Q: What does AM05 give for TiFeCoIn (F-43m, #216)?
A: The energy of formation is -0.20 eV/atom.